Computed values

Q: What does r2SCAN give for an In atom (bonded to 6 O; to 5 O without the defect; 2.56 Å from the defect) at interstitial H (charge -1; as a hydroxyl; nearest metals In at 2.6 Å, Ga at 2.7 Å, In at 2.7 Å, In at 2.7 Å and In at 2.8 Å) in amorphous In-Ga-Zn-O (In:Ga:Zn = 10:1:1) (remark: not checked against measurements; a learned potential made the glass; it may ionize in a larger cell; metals trap two of the electrons, and in HSE06 such forms are almost never as stable as charge +1; without the cell's charged background, about 0.2 eV higher per unit of positive charge; with the core hole its sign may differ)?
A: The initial-state chemical shift of the In 1s binding energy from its mean in the defect-free film is 0.35 eV and the In 1s binding energy shift in the initial-state approximation, relative to the same atom without the defect is 0.22 eV.

Task: estimate the LAK on r²SCAN geometries result for an In atom (bonded to 5 O at 2.05 to 2.60 Å) in low-density amorphous InGaZnO4 (4.75 g/cm³) (defect-free, melt-quenched sample 7) (remark: such values missed their lab check, which had only other elements; a learned potential made the glass).
Answer: ¹¹⁵In quadrupolar coupling constant C_Q -138 MHz

Q: What does r²SCAN + one-dimensional multiphonon theory with HSE06 coupling give for the point defect Sb_N in β-Si3N4 in P6_3/m, No. 176 (3-fold Si-coordinated N site, mean distance 1.74 Å, total magnetic moment 0 μB for q = 0 and 1 μB for q = -1) (remark: it has rearranged away from the named sites; one charge is never the lowest (negative U); the carrier changes its orbital on the way; from an extrapolated curve; near or past the s-wave limit, so it only shows fast capture; such values missed their lab check badly, and real capture can be far faster)?
A: The electron capture cross-section σ_n at 300 K via direct multiphonon emission, defect charge q = 0 before capture is 5.1e-15 cm².

Task: estimate the HISS result for an N-vacancy defect near the interface of pseudomorphically strained Al0.25Ga0.75N on GaN(0001) (GaN side of interface 2, the N-face (000-1) of GaN facing Al0.25Ga0.75N, 6.2 Å in, 4 Ga neighbours) (remark: one site in one model; the same calculation in HSE06 missed its lab check).
Answer: ε(+3/+1) − E_VBM, GaN 0.89 eV, ε(+1/0) − E_VBM, GaN 3.62 eV and ε(0/-1) − E_VBM, GaN 3.67 eV